HSE predicts that MgZnTe2 (P3m1) has a theoretical band gap of 2.29 eV.